[r2SCAN meta-GGA] Na₃Tl₂InO₆ (#12): avg. NN distance at the Na site (6 neighbors) = 2.450 angstrom
[r2SCAN meta-GGA] NaGaSe2O8 (C2/m): avg. NN distance at the Na site (6 neighbors) = 2.469 angstrom